Task: estimate the ωB97X-D3(BJ) result for the transition state of the gas-phase abstraction Cu(acac)2 + O → Cu(CH3C(O)CHC(CH2)O)(acac) + OH (doublet path; acac: acetylacetonate).
Answer: magnitude of the imaginary frequency 1836 cm-1, Cu-O distance (additional bond between the two reactants) 1.80 Å, Cu-O Mayer bond order (additional bond between the two reactants) 0.93, total Hirshfeld charge on the first reactant's atoms 0.30 e and net spin population on the first reactant's atoms 0.32